{"formula": "ordered In0.5Ga0.5Se", "case": "2D slab", "xc": "DFT-HSE06", "remark": "doubtful: it includes the strain energy of another functional's geometry", "mixing energy relative to isostructural InSe and GaSe sheets [meV atom⁻¹]": 14.13}